Calculated properties

| compound | space group | system | method | Seebeck coefficient at 300 K and a carrier concentration of 1e+18 cm⁻³ [uV/K] | Seebeck coefficient at 300 K and a carrier concentration of 1e+19 cm⁻³ [uV/K] | Seebeck coefficient at 300 K and a carrier concentration of 1e+20 cm⁻³ [uV/K] | Seebeck coefficient at 300 K and a carrier concentration of 1e+21 cm⁻³ [uV/K] |
|---|---|---|---|---|---|---|---|
| Ga₁₃Nb₅ | Cmmm | p-type carriers | HSE06 + SOC | 9 | 9 | 9 | 9 |